Simulation summary

[RPBE] zirconium nitride (ZrN) (Fm-3m), in hydrostatic tension (remark: not checked against measurements; in r2SCAN an instability sets in before the peak): ideal hydrostatic tensile strength (first peak of the true stress) = 39.2 GPa, engineering mean linear strain at the peak stress = 16 %
[HSE06 on r²SCAN geometries] aluminum arsenide (AlAs) (F-43m), in hydrostatic tension (remark: not checked against measurements): ideal hydrostatic tensile strength (estimated at r2SCAN's peak strain) = 12.5 GPa